Crystal; Symmetry; System; Method; Remark; Result
triclinic Al₂₁Si₂P₁₀As₉; P1; middle dopant pair; PET-MAD-S 1.6 (machine-learned potential); -; energy of the pair relative to the two isolated defects 0.091 eV
C11b AlCr₂; I4/mmm; substitutional silver impurity at the chromium site, sublattice concentration 1/18; r²SCAN+rVV10; -; substitution energy E_sub 1.36 eV
orthorhombic NbTa₃S₈; Immm; -; r2SCAN meta-GGA; -; formation energy per atom -1.08 eV per atom
Ag2TeI6; P-31m; -; r2SCAN meta-GGA; -; calculated lowest direct bandgap 1.555 eV
ZrSc15Pt8Zn4; R3m; -; HISS; -; density of states N(E) averaged over approximately EF ± 0.4 eV 0.492 states/eV per atom
Ga2Al3As3Sb2; Imm2; neutral Al-on-Ga antisite (next to 4 As), 30-atom cell, from the pure elements; r2SCAN meta-GGA; -; ΔEf -0.35 eV
V2PtNi8; C2/m; (001) surface, 10.8 Å film; r2SCAN meta-GGA; doubtful: it includes the strain energy of another functional's geometry; specific surface energy 2.75 J m-2
monoclinic NbTaO₅; P2/m; substitutional chlorine impurity at the oxygen site (site 4 of 6), sublattice concentration 1/20; HSE06 hybrid DFT; -; "calculated largest energy gap near the Fermi level 2.093 eV; calculated HOMO-LUMO energy gap ΔEHL 0.989 eV; M_tot per cell 1 Bohr magnetons; largest atomic spin magnetic moment 0.279 Bohr magnetons"
NbMo2; I4/mmm; (110) surface, 6.7 Å film; HSE06 hybrid DFT; -; calculated band gap 0.00 eV
(100) orthorhombic SrSbO₂Cl surface; Cmcm; thickness t = 8.5 Å; vdW-DF2; -; electron affinity χ 4.40 eV
rhombohedral HgCd₆S₆Se; R3m; neutral sulfur vacancy (site 2 of 6), supercell size: 42 atoms, reference: pure elements; MACE-MPA-0 (machine-learned potential); -; ΔEf 2.67 eV
(100) orthorhombic IrHfGe surface; Pnma; thickness t = 6.5 Å; GGA-PBEsol; -; specific surface energy 2.15 J m-2
tetragonal In₂ZnPt₉; P4/mmm; substitutional cadmium impurity at the indium site, sublattice concentration 1/4; r2SCAN meta-GGA; -; density of states N(E) averaged over approximately EF ± 0.4 eV 0.726 states/eV per atom
ScCuIn; P-62m; -; MACE-MPA-0 (machine-learned potential); -; volume per atom 18.9 Å^3/atom
Y3RhNi; P21/m; (010) surface, 11.8 Å film; r2SCAN meta-GGA; -; specific surface energy 1.22 J m-2
ikunolite (Bi4S3); R-3m; P substituting for S (6-fold site), 1 in 12; vdW-DF2; doubtful: it includes the strain energy of another functional's geometry; substitution energy E_sub 1.46 eV
rhombohedral InSc₃S₆; R3; substitutional selenium impurity at the sulfur site (site 2 of 2), sublattice concentration 1/24; r²SCAN+D3(BJ); doubtful: it includes the strain energy of another functional's geometry; substitution energy E_sub 0.53 eV
trigonal CV₂; P3̄m1; substitutional iron impurity at the vanadium site, sublattice concentration 1/18; GGA-PBEsol; -; density of states N(E) averaged over approximately EF ± 0.4 eV 0.628 states/eV per atom
D0c AlPt₃; -; substitutional copper impurity at the aluminum site, sublattice concentration 1/8; r2SCAN meta-GGA; -; "unit-cell parameter a 5.467 Å; cell length c 7.877 Å; average distance from the dopant site to its 12 nearest neighbors 2.765 Å; volumetric strain based on volume per atom -0.258 %"
(110) tetragonal Rh₄Mo surface; I4/m; thickness t = 4.3 Å; SevenNet-l3i5 (machine-learned potential); -; specific surface energy 2.19 J m-2
cubic Mg₂SiO₄; Fd3̄m; substitutional platinum impurity at the silicon site, sublattice concentration 1/8; GGA-PBEsol; -; substitution energy E_sub 10.91 eV
Ba3Sr5Ca2Zn2; Imm2; -; r2SCAN meta-GGA; -; average distance between Sr and its 5 nearest neighbours 3.870 Å
(100) tetragonal LiKS surface; P4/nmm; thickness t = 12.8 Å; TM; doubtful: it includes the strain energy of another functional's geometry; specific surface energy 0.52 J m-2
monoclinic MoCsO₃; P2₁/m; -; DFT-LDA; -; largest atomic spin magnetic moment 0.820 Bohr magnetons